DFT results

## K6Os3Nb3O12(BO3)4 (C2/m)
DFT (r2SCAN) results
magnetic moment: 0.00 μB per atom

## intermetallic ScAl4Bi4 (P2/m), non-spin-polarized
r2SCAN+rVV10 results
formation energy: -0.17 eV per atom

## scandium molybdenum nitride (ScMo2N3) (P-1)
DFT (r2SCAN) results
density: 7.39 g/cm³
energy above competing phases: 27 meV/atom
cohesive energy: 6.01 eV/atom

## Ba2HfNbTe6 (P-1)
DFT (r2SCAN) results
volume: 35.0 Å³ per atom